First-principles data

Task: estimate the HSE06 result for tetragonal NbRh<sub>2</sub>Al (space group P4/mmm).
Answer: DOS near E<sub>F</sub> (about ±0.4 eV) 0.432 states/eV per atom